Simulation summary

[r²SCAN+U] A-site-ordered perovskite DyCu3Fe4O12: isochoric specific heat at 298 K = 0.494 J/(g K)
[DFT-r2SCAN] Sr2Cu6P5 (space group I4/mmm): plasma energy = 3.1 eV, root mean square Fermi speed = 0.55 ×10⁶ m/s, states of both spins at Fermi level = 0.19 per eV per atom, electron phonon coupling lambda = 0.39, transport electron phonon coupling = 0.34, phonon energy below which half of the transport coupling lies = 10 meV
[HSE06 with spin–orbit coupling] thallium formate (space group Pnna), p-type conduction: Seebeck coefficient at 600 K (doping 1e+18 per cm³) = 661 μV/K, Seebeck coefficient at 600 K (doping 1e+19 per cm³) = 463 μV/K, Seebeck coefficient at 600 K (doping 1e+20 per cm³) = 267 μV/K, Seebeck coefficient at 600 K (doping 1e+21 per cm³) = 92 μV/K
[r²SCAN+rVV10] CuGa2AsTe2 (space group I-4m2), at 600 K: lattice thermal conductivity within one 100 nm grain (a) = 4.2 W/(m K), lattice thermal conductivity within one 100 nm grain (b) = 4.2 W/(m K), lattice thermal conductivity within one 100 nm grain (c) = 2.3 W/(m K)
[HSE06 with spin–orbit coupling] Mg3AsN (space group P4/mbm), electrons: Seebeck coefficient at 900 K (doping 1e+18 per cm³) = -636 μV/K, Seebeck coefficient at 900 K (doping 1e+19 per cm³) = -439 μV/K, Seebeck coefficient at 900 K (doping 1e+20 per cm³) = -248 μV/K, Seebeck coefficient at 900 K (doping 1e+21 per cm³) = -96 μV/K
[r²SCAN with spin–orbit coupling] CaZn3O4 (space group Amm2): undoped conductivity over relaxation time (900 K) = 0.00034 ×10¹⁸ per Ω m s
[DFT-r2SCAN] pyrochlore mercury pyroantimonate, at 300 K: lattice thermal conductivity = 6.2 W/(m K), isotopically pure lattice thermal conductivity = 6.3 W/(m K), lattice thermal conductivity in 100 nm grains = 3.8 W/(m K), lattice thermal diffusivity = 2.5 mm²/s, isochoric heat capacity = 2.54 MJ/(m³ K), heat capacity weighted anharmonic linewidth percent of frequency = 1.6
[PBEsol+U] MgRhAsO6 (space group P-31c) (remark: without LO-TO splitting): highest zone-center phonon frequency = 673 cm-1